First-principles data

formula & system & method & remark & result \\
\hline
the transition state of the gas-phase protolysis SiHCl3 + (CH3)3CNH2 → SiHCl2NHC(CH3)3 + HCl & singlet path & ωB97X-D3(BJ) & - & modulus of the imaginary frequency ω‡ 113 1/cm; sum of Hirshfeld charges on the atoms of the first reactant -0.33 e \\
Ge DB (Ge_2Si back-bonded) near SiO₂/relaxed Si₀.₂₅Ge₀.₇₅(001) & 0.5 Å into the Si0.25Ge0.75 from interface 2, total charge 0, reaction: Ge• + H2O → Ge-OH + H & DFT-r2SCAN & one path at one site in one model; the released atom ends up bonded, not free; an end point may not be fully relaxed; the path dips below its end; not checked against measurements & formation energy of the final state from the neutral dangling bond and gas-phase H₂O 1.28 eV \\